- Ba2ScAgO4 (P4/mmm, No. 123): DFT-r2SCAN energy of formation -2.75 eV/atom
- La2Co4GeSb3 (P-4m2): SevenNet-0 (machine-learned potential) energy of formation -0.59 eV/atom
- Au7Li (I4/mmm): PET-OMat-S (machine-learned potential) energy of formation -0.19 eV/atom
- Rb2Li2ZrTe4 (C222): DFT-HSE06 energy of formation -1.17 eV/atom
- BaOsSbO6 (P312, No. 149): DFT (LDA) (remark: doubtful) energy of formation -1.97 eV/atom
- ZrW2VSi4 (C2/m, No. 12): RPA@r²SCAN (remark: doubtful: it includes the strain energy of another functional's geometry) energy of formation -0.05 eV/atom
- LaPtAlO6 (P312, No. 149): optB88-vdW energy of formation -2.19 eV/atom
- Cs2AgAuS2 (Ama2, No. 40): optB86b-vdW (remark: doubtful: it includes the strain energy of another functional's geometry) energy of formation -0.74 eV/atom
- Mn5S6 (P-31c, No. 163): DFT-PBEsol (remark: not the ground state) energy of formation -0.59 eV/atom
- Hf2TaMn3 (R-3m, No. 166): optPBE-vdW energy of formation -0.22 eV/atom
- NiMo7 (P4/mmm, No. 123): MACE-MPA-0 (machine-learned potential) energy of formation 0.11 eV/atom
- Ba3SrW2O6F8 (P1, No. 1): DFT (LDA) (remark: doubtful: it includes the strain energy of another functional's geometry) energy of formation -3.56 eV/atom
- BaSbSe2F (P21/c): r²SCAN+D3(BJ)-ATM energy of formation -1.94 eV/atom
- ScHfRuIn (P4mm, No. 99): RPA@r²SCAN energy of formation -0.52 eV/atom
- In7P2As2Sb3 (R3m, No. 160): DFT-PBEsol energy of formation -0.10 eV/atom
- Sn2HfS4Se2 (C2/m, No. 12): HSE06+D3(BJ) (remark: doubtful: it includes the strain energy of another functional's geometry) energy of formation -0.88 eV/atom
- Fe2Pd4SeS3 (Cm): DFT-r2SCAN energy of formation -0.26 eV/atom
- HfTiNbSn (P4mm, No. 99): RPA@r²SCAN energy of formation -0.29 eV/atom
- LaRuSi2 (Cmcm, No. 63): DFT-HSE06 (remark: doubtful: it includes the strain energy of another functional's geometry) energy of formation -0.95 eV/atom
- HgSnBi2 (I-42d, No. 122): DFT-r2SCAN energy of formation 0.12 eV/atom
- AuSn2Sb3 (Cc, No. 9): OFR2 (remark: doubtful: it includes the strain energy of another functional's geometry) energy of formation 0.02 eV/atom
- Cu6Ga (R-3m): MACE-MPA-0 (machine-learned potential) energy of formation -0.03 eV/atom
- Cd5ZnS5Se (Cm, No. 8): PET-OMat-S+D3(BJ) (machine-learned potential) energy of formation -0.68 eV/atom
- Ca2MgO3 (Immm, No. 71): DFT-r2SCAN energy of formation -3.04 eV/atom